Computed values

α-cristobalite SiO2(101) with 4.9 single silanols per nm², reaction O-HfCl3* + H2O + H2O → O-HfCl2(OH)* + HCl + H2O (co-reactant's ligand exchange; following O-H* + HfCl4 → O-HfCl3* + HCl; the grafted Hf is bonded to one O and one OH of the surface), 1.63 nm² cell; r2SCAN+rVV10 (remark: the saddle may be that of another motion); zero-point vibrational contribution to the activation energy out of the adsorbed precursor state: -0.14 eV; zero-point correction to E_TS, with the separated reactants as the zero of energy: 0.10 eV
(111) surface of silicon with every outermost atom terminated by a single hydrogen atom, etch step (*Si)GeH2Cl + HF(g) → *SiH + GeH2ClF(g) (HF breaking the last Ge-Si back bond), lateral cell size: 1.15 nm²; r2SCAN+rVV10; barrier ZPE correction (referenced to the adsorbed initial state): -0.11 eV; ZPE correction to E_TS (referenced to the separated reactants): -0.06 eV; ΔZPE_ads (before reaction): 0.05 eV; zero-point vibrational energy (ZPVE) correction to the reaction energy, with reactants and products at infinite separation: 0.01 eV
unpassivated, adsorbate-free Si(001) surface, 2×1, reaction AsH2C(CH3)3(g) → AsHC(CH3)3* + H* (dissociative adsorption) at neighbouring atoms of two dimers in one row (bare Ge and bare Ge), 2.36 nm² simulation cell; r2SCAN+rVV10; zero-point vibrational contribution to the activation energy out of the adsorbed precursor state: -0.11 eV; zero-point correction to E_TS, with the separated reactants as the zero of energy: -0.08 eV; ΔE_ZPE of adsorption, prior to reaction: 0.03 eV